one CO2 molecule on an unsupported monolayer of h-BN perforated by an 16-atom pore with the four-ring pyrene geometry and 10 singly H-capped rim atoms, at the physisorption energy minimum on the upper face of the relaxed, face-asymmetric defect / r2SCAN+rVV10 / longest C–O bond in the molecule: 1.172 Å / displacement of the most displaced sheet atom: 0.19 Å / total m_spin: 0.00 μ_B